Computed values

Calculations on BaBeTe2 in I4/mcm, no. 140 with r²SCAN+rVV10 yield a G-modulus of 29 GPa and a Young's modulus of elasticity of 71 GPa.

With r²SCAN, we obtain for Mg8ZrHg7 in Pmm2 a G-modulus of 21 GPa and a Young's modulus of elasticity of 57 GPa.

Calculations on Pr3Cu4Sn4 in Immm, no. 71 with r²SCAN yield a G-modulus of 52 GPa and a Young's modulus of elasticity of 128 GPa.

With r²SCAN+rVV10, we obtain for RaTiO3 in P63/mmc, no. 194 a G-modulus of 85 GPa and a Young's modulus of elasticity of 216 GPa.

With r²SCAN, we obtain for Y5InAs4 in Cmcm, no. 63 a G-modulus of 47 GPa and a Young's modulus of elasticity of 118 GPa.

Calculations on UReB4 in P-6m2, no. 187 with r²SCAN yield a G-modulus of 153 GPa and a Young's modulus of elasticity of 376 GPa.

With r²SCAN+D4, we obtain for Hf2Te11 in C2/m, no. 12 a G-modulus of 10 GPa and a Young's modulus of elasticity of 25 GPa.

Calculations on Zn11Fe4PtI32 in P1, no. 1 with r²SCAN+rVV10 yield a G-modulus of 5 GPa and a Young's modulus of elasticity of 13 GPa.